DFT results

At the PET-OMat-S (machine-learned potential) level, Co6HfSn in P4/mmm, No. 123 shows a lowest zone-center optical phonon frequency (negative if imaginary) of 87.48 1/cm.
According to EAM (force field), CoFe2Pd in I4/mmm, No. 139 has a lowest zone-center optical phonon frequency (negative if imaginary) of 144.1 1/cm.